Simulation summary

Within DFT (PBEsol), YLuO3 (space group R-3c) is found to have a wavenumber of the lowest-lying optical phonon at the Brillouin zone centre (negative if imaginary) of -199.6 cm-1.
monoclinic Co3Pd8 (space group No. 12) was studied in SevenNet-l3i5 (machine-learned potential), where its wavenumber of the lowest-lying optical phonon at the Brillouin zone centre (negative if imaginary) equals 69.65 cm-1.
Within SevenNet-l3i5 (machine-learned potential), tetragonal MoGaOF2 (space group No. 123) is found to have a wavenumber of the lowest-lying optical phonon at the Brillouin zone centre (negative if imaginary) of -137.8 cm-1.
tetragonal Ga2AlAs3 (space group No. 119) (+2.4% (001) biaxial strain, out-of-plane dimension fixed) was studied in PET-OMat-S (machine-learned potential), where its wavenumber of the lowest-lying optical phonon at the Brillouin zone centre (negative if imaginary) equals 75.87 cm-1.
Mg4Pd3Cu (space group R-3m) was studied in hybrid DFT (HSE06), where its wavenumber of the lowest-lying optical phonon at the Brillouin zone centre (negative if imaginary) equals 82.32 cm-1.
Within DFT (PBEsol), VCoSi (space group F-43m) is found to have a wavenumber of the lowest-lying optical phonon at the Brillouin zone centre (negative if imaginary) of 308.1 cm-1.
orthorhombic Ni6GaAl5 (space group No. 65) was studied in SevenNet-0 (machine-learned potential), where its wavenumber of the lowest-lying optical phonon at the Brillouin zone centre (negative if imaginary) equals 56.48 cm-1.
orthorhombic In4Sb3Se (space group No. 25) was studied in PET-OMat-S (machine-learned potential), where its wavenumber of the lowest-lying optical phonon at the Brillouin zone centre (negative if imaginary) equals 11.27 cm-1.
Within DFT (PBEsol), orthorhombic Rh5Cu3 (space group No. 65) is found to have a wavenumber of the lowest-lying optical phonon at the Brillouin zone centre (negative if imaginary) of 92.10 cm-1.
Within MACE-MPA-0 (machine-learned potential), BaAg4Se3 (space group Cmcm) is found to have a wavenumber of the lowest-lying optical phonon at the Brillouin zone centre (negative if imaginary) of 19.44 cm-1.
Within DFT (r2SCAN), monoclinic BaSr2CdTe4 (space group No. 10) is found to have a wavenumber of the lowest-lying optical phonon at the Brillouin zone centre (negative if imaginary) of -39.07 cm-1.
Within PET-OMat-S (machine-learned potential), YHfTi2N4 (space group P2/m) is found to have a wavenumber of the lowest-lying optical phonon at the Brillouin zone centre (negative if imaginary) of 110.3 cm-1.
Within DFT (PBEsol), rhombohedral RbClF6 (space group No. 166) is found to have a wavenumber of the lowest-lying optical phonon at the Brillouin zone centre (negative if imaginary) of 30.53 cm-1.
Within hybrid DFT (HSE06), La4Zn2Ga (space group R-3m) is found to have a wavenumber of the lowest-lying optical phonon at the Brillouin zone centre (negative if imaginary) of 47.65 cm-1.
tetragonal CHN (space group I4mm) (at 2 GPa) was studied in rVV10, where its wavenumber of the lowest-lying optical phonon at the Brillouin zone centre (negative if imaginary) equals 264.7 cm-1.
Within DFT (PBEsol), triclinic SrC2 (space group No. 2) (fixed CaC2 cell) is found to have a wavenumber of the lowest-lying optical phonon at the Brillouin zone centre (negative if imaginary) of 255.7 cm-1, a relative permittivity ε_r (electronic contribution, averaged over directions) of 4.382 and a directionally averaged long-wavelength refractive index of 2.093.